crystal, space group, functional, result
Cu6Si8CO22F4, P-1, r²SCAN+U+rVV10, ΔE_f -2.33 eV atom⁻¹
Mo2CrAl3Ge3, Fdd2, r²SCAN, ΔE_f -0.21 eV atom⁻¹
Ag2BiIO6, R3, r²SCAN+rVV10, V/N 13.7 Å³/atom
CuCoO(AsO4), No. 2, r²SCAN+U+rVV10, V/N 10.8 Å³/atom
Os2TaIn, No. 225, HSE, calculated minimum direct band gap 1.01 eV
ScGaHfO5, No. 2, r²SCAN, calculated band gap E_g 4.60 eV
CsFeMoO5, No. 144, HSE, calculated band gap E_g 4.34 eV
TiVSb, Pnma, r²SCAN, crystal density 6.81 g/cm³; energy relative to competing phases 43 meV/atom; cohesive energy of the solid 4.36 eV atom⁻¹; DOS at E_F 0.32 per eV per atom